Computed values

Within r2SCAN+rVV10, trigonal YbSiCl (space group P-3m1, trigonal) is found to have a Si–Si nearest-neighbor distance of 2.35 Å and a minimum Yb–Cl interatomic distance of 2.73 Å.
ZnIn3 (space group P4/mmm) was studied in r2SCAN, where its minimum Zn–In interatomic distance equals 2.99 Å and its In–In nearest-neighbor distance equals 3.24 Å.
Within r2SCAN, orthorhombic NbRuRhIr (space group Pmmm, orthorhombic) is found to have a minimum Nb–Ru interatomic distance of 2.73 Å and a minimum Rh–Ir interatomic distance of 2.73 Å.
Within r2SCAN, orthorhombic Sr2Pt5Si3 (space group Ibam, orthorhombic) is found to have a minimum Pt–Si interatomic distance of 2.40 Å and a minimum Sr–Pt interatomic distance of 3.11 Å.
cubic MgFe4As12 (space group Im-3, cubic) was studied in r2SCAN, where its minimum Fe–As interatomic distance equals 2.36 Å and its minimum Mg–As interatomic distance equals 3.11 Å.
Within r2SCAN, Sc2PtCu (space group Fm-3m) is found to have a minimum Sc–Cu interatomic distance of 2.82 Å and a minimum Sc–Pt interatomic distance of 2.82 Å.
Na2TlYI6 (space group R3) was studied in r2SCAN+rVV10, where its minimum Y–I interatomic distance equals 3.03 Å, its minimum Na–I interatomic distance equals 3.14 Å and its minimum Tl–I interatomic distance equals 3.37 Å.
rhombohedral Ba3LaInSe6 (space group R-3c, rhombohedral) was studied in r2SCAN+rVV10, where its minimum In–Se interatomic distance equals 2.78 Å, its minimum La–Se interatomic distance equals 3.00 Å and its minimum Ba–Se interatomic distance equals 3.32 Å.